{"compound": "CaLa2O2", "space_group": "I4/mmm, No. 139", "system": "(101)-oriented surface, 12.0 Å film", "method": "HSE06", "remark": "doubtful: it includes the strain energy of another functional's geometry", "specific surface energy [J m⁻²]": 0.58}
{"compound": "V4InAlC2", "space_group": "P-6m2", "system": "(11-20) surface, 7.3 Å film", "method": "HSEsol", "remark": "doubtful: it includes the strain energy of another functional's geometry", "specific surface energy [J m⁻²]": 2.81}
{"compound": "MgPd3Sc2", "space_group": "P-3m1, No. 164", "system": "(10-10)-oriented surface, 11.9 Å film", "method": "vdW-DF3-opt1", "remark": "doubtful: it includes the strain energy of another functional's geometry", "specific surface energy [J m⁻²]": 1.53}
{"compound": "NbRh8", "space_group": "I4/mmm, No. 139", "system": "(001)-oriented surface, 5.7 Å film", "method": "HSE12s", "remark": "doubtful: it includes the strain energy of another functional's geometry", "specific surface energy [J m⁻²]": 2.87}
{"compound": "MoGeSi", "space_group": "P4/mmm", "system": "(110) surface, 6.9 Å film", "method": "PBEsol", "specific surface energy [J m⁻²]": 2.17}
{"compound": "tetragonal CoRh2Sb", "system": "(100)-oriented surface, 7.9 Å film", "method": "SCAN+rVV10", "remark": "doubtful: it includes the strain energy of another functional's geometry", "specific surface energy [J m⁻²]": 1.91}
{"compound": "K3H2F", "space_group": "Immm", "system": "(100) surface, 5.8 Å film", "method": "r2SCAN+rVV10", "specific surface energy [J m⁻²]": 0.44}
{"compound": "Mo3NbTa2", "space_group": "P4/mmm, No. 123", "system": "(110)-oriented surface, 4.5 Å film", "method": "HSE06", "remark": "doubtful: it includes the strain energy of another functional's geometry", "specific surface energy [J m⁻²]": 3.00}
{"compound": "CaNi2Ga2", "space_group": "I4/mmm", "system": "(100) surface, 6.1 Å film", "method": "MACE-MPA-0 (machine-learned potential)", "specific surface energy [J m⁻²]": 0.99}
{"compound": "Al4CoNi2", "space_group": "R-3m, No. 166", "system": "(0001)-oriented surface, 6.5 Å film", "method": "r²SCAN", "specific surface energy [J m⁻²]": 1.81}
{"compound": "I6Rb2Re", "space_group": "Fm-3m, No. 225", "system": "(111)-oriented surface, 19.4 Å film", "method": "HSE06", "remark": "not the ground state", "specific surface energy [J m⁻²]": 0.04}
{"compound": "RhSi2Y2", "space_group": "C2/m, No. 12", "system": "(010)-oriented surface, 6.3 Å film", "method": "r2SCAN+D3(BJ)", "remark": "doubtful: it includes the strain energy of another functional's geometry", "specific surface energy [J m⁻²]": 2.02}